amorphous InGaZnO4 of low density (5.53 g/cm³), Ga atom (bonded to 4 O; 3.95 Å from the defect) at interstitial H (charge +1; as a hydroxyl; nearest metals In at 2.6 Å, In at 2.7 Å, Zn at 2.8 Å, Zn at 3.0 Å and In at 3.1 Å)
functional: HSE06 on r²SCAN geometries
remark: such values missed their lab check; a learned potential made the glass
quadrupole coupling C_Q of ⁷¹Ga: -22.4 MHz